Calculated properties

## tetragonal AuAsO$_2$ in P4mm, No. 99
PBE results
lowest optical phonon at the zone centre (negative if imaginary): -34.73 cm⁻¹

## zinc-blende CdTe in F-43m, +1.5% biaxial strain in the (001) plane
r2SCAN results
energy relative to the unstrained cell: 1.748 meV/atom
mean in-plane stress, positive in tension: 0.570 GPa

## Zr2SSeTe2 in P3m1
PBE results
density of states within about 0.4 eV of the Fermi level: 0.268 states/eV per atom

## trigonal Zr$_2$Mo$_3$C$_3$Sn$_2$ in P3m1, No. 156
PBE results
computed band gap: 0.00 eV